{"compound": "HgZnS2", "space_group": "P3m1", "method": "PBEsol", "crystal density [g/cm^3]": 6.171, "average distance from each atom to its closest neighbor [angstrom]": 2.378, "lattice constant a [angstrom]": 3.948, "c-axis lattice parameter [angstrom]": 6.579, "average nearest-neighbor distance at the 4-coordinate Hg site [angstrom]": 2.515}
{"compound": "yttrium scandium antimonide YScSb₂", "space_group": "P4/mmm", "method": "PBEsol", "crystal density [g/cm^3]": 5.864, "average distance from each atom to its closest neighbor [angstrom]": 2.989, "mean interatomic distance between yttrium and its 6 nearest neighbouring atoms [angstrom]": 2.989, "mean interatomic distance between scandium and its 6 nearest neighbouring atoms [angstrom]": 2.989}